Calculated properties

With r2SCAN, we obtain for an O atom (bonded to 2 In and 1 Zn; 3.91 Å from the defect) at interstitial H (charge -1; as a hydroxyl; nearest metals Zn at 2.5 Å, In at 2.5 Å, Zn at 2.6 Å, In at 2.7 Å and Zn at 2.7 Å) in amorphous In-Zn oxide (In:Zn = 1:3) (remark: not checked against measurements; a learned potential made the glass; it may ionize in a larger cell; metals trap two of the electrons, and in HSE06 such forms are almost never as stable as charge +1; without the cell's charged background, about 0.2 eV higher per unit of positive charge; with the core hole its sign may differ) an initial-state ΔBE(O 1s) vs. the O mean in the defect-free film of -0.28 eV and a change in the atom's initial-state O 1s binding energy on introducing the defect of 0.00 eV. With r2SCAN+rVV10, we obtain for initially bare α-Al2O3(0001), after replacing 10.2 O per nm² by S (1.37 nm² cell) (remark: a rebuilt layer, which a real surface needn't reach) a shift of the vacuum level from the unmodified surface, relative to the potential deep in the slab of 2.28 eV. With r2SCAN+rVV10, we obtain for the band of the Hf-O stretch of O bonded to Hf and two La (one mode per cell) at the reacting site after the step HfCl4 → HfCl3* + Cl* on bare h-La2O3(0001) (slab model with a cell area of 1.2 nm²) (remark: such values missed their lab check in r2SCAN+rVV10; other bonds also changed, which the equation doesn't show; the product may have lower forms) a harmonic frequency of 692 1/cm. Calculations on CH2OH adsorbed on Mo(110) precovered with 1.1 PhMe per nm² (periodic surface cell of 1.75 square nanometres) with rev-vdW-DF2 (remark: this method missed its lab check on clean surfaces) yield a formation energy relative to CH4(g), H2O(g) and H2(g) of 0.72 eV.